When a surface Hf atom (bonded to 4 O and 2 F, and to F of the adsorbate; 1.1 Å below the adsorbate-free surface's top heavy atom; one of 2 alike) beside reacted hexafluorobutadiene (split into C4F5 (on Hf and O) and F (on Hf)) on fluorinated monoclinic HfO2(001), with 7.6 bridging F per nm² (coverage 0.95 per nm²) is calculated with PBEsol ΔSCF on r²SCAN+rVV10 geometries (remark: its lab check passed, but had no case like this; one of several forms of this termination; the surface is metastable, as it has a lower form; its calibration, in a metal, may not carry over; other products may be lower; less sure for a transition metal in a compound), the BE(Hf 4f7/2) relative to E_vac of the surface prior to adsorption (single-line experimental calibration) is 22.30 eV. We ran HSE06 hybrid DFT on a substitutional beryllium impurity at the magnesium site in tetragonal MgF₂ and found that its luminescence band width at 300 K for capture of an electron by the defect with charge +1 is 0.84 eV. We ran r²SCAN+rVV10 on a Ga atom (in CH4GaO; bonded to O and C, and to 2 O of the surface) of the adsorbed product of the step O-GaMe2* + H2O → O-GaMe(OH)* + CH4 (earlier: GaMe3 binds at O-H and loses Me as CH4) on hydroxylated β-Ga2O3(010), with 5.8 terminal OH and 5.8 bridging OH per nm² (coverage 0.73 per nm²) (remark: the product may have lower forms) and found that its Ga-O bond distance is 1.92 Å, its Ga-C bond distance is 1.93 Å, its shortest adsorbate–surface Ga–O distance is 1.85 Å, its longest Ga–O(surf) bond length is 1.96 Å and its vertical offset Δz from the highest non-H atom of the pre-adsorption surface is -0.1 Å. When a substitutional tin impurity at the sulfur site in S3 Se1 Zn4 [P4̄3m] (an ordered alloy) is calculated with r2SCAN meta-GGA, the minimum Sn–S interatomic distance in charge state +4 is 2.69 Å, the displacement of Sn from the lattice site in charge state +4 is 1.43 Å, the minimum Sn–Zn interatomic distance in charge state -2 is 2.44 Å and the displacement of Sn from the lattice site in charge state -2 is 0.02 Å. When a surface Mg atom (bonded to 5 O, and to F of the adsorbate; level with the adsorbate-free surface's top heavy atom) beside intact adsorbed hexafluoroacetylacetone (enol) on clean MgO(100) (coverage 0.71 per nm²) is calculated with PBEsol ΔSCF on r²SCAN+rVV10 geometries (remark: its lab check passed, but had no case like this; its calibration, in a metal, may not carry over; at best metastable, as a reacted form is lower; a bond of the surface opens), the BE(Mg 2p3/2) relative to E_vac of the surface prior to adsorption (single-line experimental calibration) is 53.99 eV. We ran PW6B95-D3(BJ)//ωB97X-D3(BJ) on the reactant complex of the gas-phase abstraction Cu(dmap)2 + CH3 → Cu(CH3N(CH3)CHCH(CH3)O)(dmap) + CH4 (singlet; dmap: 1-dimethylamino-2-propoxide) (remark: not checked against measurements) and found that its H − H(separated reactants) at 298 K is -35.9 kJ/mol. We ran HSE06 hybrid DFT on B occupying a lattice site of Si with additional H near the interface between a film of HfO₂ and its Si(001) substrate (0.0 Å into the amorphous HfO2 from interface 1, the upper (001) face of Si against HfO2) (remark: one site in one model; the passivant doesn't stay bonded at the defect; includes a wider rearrangement of the stack; this method missed its lab check) and found that its +2/0 trap level above the silicon valence band edge is 0.63 eV. When a Ga atom (bonded to 4 O; 2.25 Å from the defect) at an O vacancy with one H 2.5 Å away (charge +1; as H on metal; the missing O was bonded to 3 Ga; the metals nearest to the vacant site are Ga at 1.8 Å, Ga at 2.2 Å, Ga at 2.3 Å, Zn at 2.8 Å and Ga at 3.1 Å) in amorphous 1:4:1 indium-gallium-zinc oxide is calculated with r2SCAN meta-GGA (remark: not checked against measurements; a learned potential made the glass; without the cell's charged background, about 0.2 eV higher per unit of positive charge; with the core hole its sign may differ), the initial-state contribution to the Ga 1s binding energy shift from the average over Ga atoms in the defect-free film is 0.26 eV and the initial-state Ga 1s core-level shift (CLS) from the same atom's binding energy in the pristine structure is -0.12 eV. We ran HSE06 hybrid DFT on an interstitial tantalum atom in Cd1 Mg3 Te4 [P4̄3m] (an ordered alloy) (remark: a lower state may be missing; this method missed its lab check on levels) and found that its ZPL (h⁺ capture at q = +1) is 1.84 eV, its lattice relaxation energy for hole capture by the +1 charge state is 0.42 eV, its avg. phonon energy (h⁺ capture at q = +1) is 18 meV, its lower-bound Huang-Rhys factor for capture of a hole by the defect with charge +1 is 22.6, its classical NMP hole-capture barrier (initial charge state +1) is 1.21 eV and its peak emission energy E_em for hole capture at charge +1 (if radiative) is 1.42 eV. We ran r2SCAN meta-GGA on the 10 O atoms (those within 4 Å of the defect) at an O vacancy (charge 0; the missing O was bonded to 1 Ga and 2 Zn; nearest metals Ga at 1.5 Å, Zn at 1.6 Å, Zn at 1.8 Å, Zn at 2.9 Å and Zn at 3.8 Å) in a-Ga-Zn-O (cation ratio Ga:Zn = 1:1) (remark: not checked against measurements; a learned potential made the glass) and found that its average defect-induced change in the initial-state O 1s binding energy of the same atoms is 0.03 eV. We ran r²SCAN+rVV10//rev-vdW-DF2 on SiHCl₃ adsorbed on a Co/Si-terminated CoSi(100) slab already carrying 3.2 Me-amd per nm² (1.56 nm² cell, Me-amd: N,N'-dimethylacetamidinate) (remark: the same calculation in rev-vdW-DF2 missed its lab check on clean surfaces; the layer has a lower arrangement that the search missed; the slab's lower magnetic state isn't used) and found that its surface binding energy of the adsorbate, E_b (negative if bound) is -0.59 eV. When the etch step (*O)3Si(OH) + HF(g) + NH3(g) → (*O)3SiF + H2O(g) + NH3(g) (HF replacing OH, with NH3 as the proton's relay) on amorphous SiO₂ surface bearing 1.4 free OH groups per square nanometer (at the Si that starts bonded to O at 1.62, O at 1.63, O at 1.65 and O at 1.66 Å, whose 1.62 Å bond breaks, 1.45 nm² cell) is calculated with transition-state theory on HSE06-D3(BJ)//r²SCAN+rVV10 (remark: r2SCAN+rVV10 missed its lab check on barriers; a lower path may exist; one patch of a glass that a learned potential made; one site of one small amorphous model; the products lie above the transition state; the surface is metastable, as it has a lower form), the log₁₀[k(25 °C)/s⁻¹] for reaction from the adsorbed complex is 0.0, the log₁₀[k(250 °C)/s⁻¹] for reaction from the adsorbed complex is 5.8 and the log₁₀[k(600 °C)/s⁻¹] for reaction from the adsorbed complex is 9.0.